Task: estimate the DFT (r2SCAN) result for CsCuPdF₆ in Imma.
Answer: net magnetic moment 0.00 μB/atom

Q: What does r2SCAN+rVV10 give for K2Sr5O6 in R-3m?
A: The net magnetic moment is 0.00 μB/atom.

Task: estimate the DFT (r2SCAN) result for Pb₂MnTiO₆ in I4mm.
Answer: net magnetic moment 0.00 μB/atom

Q: What does DFT (r2SCAN) give for KPaF₆ in Cmme?
A: The net magnetic moment is 0.00 μB/atom.

Task: estimate the DFT-PBE result for Cs₄PbMnTe₄ in I4̄.
Answer: net magnetic moment 0.00 μB/atom

Task: estimate the DFT (r2SCAN) result for Gd₈O₅N₄H₂ in R3̄m.
Answer: net magnetic moment 0.00 μB/atom

Task: estimate the DFT (r2SCAN) result for Sc₂Ni₂GeTe in R3m.
Answer: net magnetic moment 0.00 μB/atom

Task: estimate the DFT (r2SCAN) result for YbIrIn₅ in P4/mmm.
Answer: net magnetic moment 0.00 μB/atom

Q: What does hybrid DFT (HSE06) give for ordered Cs₀.₅Li₀.₅MnSb in I4mm?
A: The net magnetic moment is 0.00 μB/atom.

Task: estimate the DFT (r2SCAN) result for YZrO₂N in C2/c.
Answer: net magnetic moment 0.00 μB/atom

Q: What does DFT (r2SCAN) give for Mn₂SiO₄ in Pc?
A: The net magnetic moment is 0.00 μB/atom.

Q: What does DFT (r2SCAN) give for YMnO₃ in P2₁/m?
A: The net magnetic moment is 0.00 μB/atom.
Experimentally, YMnO3 (hexagonal, P63cm) has a saturation moment per atom of 0.04 μB (in a saturating field, average per Mn over oxygen-deficient strained film on Al2O3 with coexisting ferromagnetic and antiferromagnetic regions, SQUID magnetometry).

Task: estimate the DFT (r2SCAN) result for BaRh₆Bi₄ in P6̄m2.
Answer: net magnetic moment 0.00 μB/atom

Q: What does DFT (r2SCAN) give for UPd₂Ga in Pnma?
A: The net magnetic moment is 0.00 μB/atom.

Q: What does DFT-PBE give for CeNi₄B in P6/mmm?
A: The net magnetic moment is 0.00 μB/atom.

Task: estimate the DFT (r2SCAN) result for La₂AlO₃N in P4/nmm.
Answer: net magnetic moment 0.00 μB/atom

Task: estimate the HSEsol result for Ag₂PdCl₆ in Fm3̄m.
Answer: net magnetic moment 0.00 μB/atom

Task: estimate the DFT (r2SCAN) result for NpAsSe in P2₁/m.
Answer: net magnetic moment 0.00 μB/atom

Task: estimate the r2SCAN+rVV10 result for Sr3MnCrN4 in C2.
Answer: net magnetic moment 0.00 μB/atom

Q: What does DFT (r2SCAN) give for Li₂Nb₇O₁₁ in P3̄m1?
A: The net magnetic moment is 0.00 μB/atom.

Task: estimate the DFT (r2SCAN) result for PbV₂O₆ in Pnma.
Answer: net magnetic moment 0.00 μB/atom

Task: estimate the r2SCANh result for RbTaO₃ in R3m.
Answer: net magnetic moment 0.00 μB/atom

Q: What does r2SCAN+rVV10 give for ZnAl₂S₄ in Pc?
A: The net magnetic moment is 0.00 μB/atom.

Task: estimate the r2SCAN+U+rVV10 result for Fe₂TeO₆ in P2₁.
Answer: net magnetic moment 0.00 μB/atom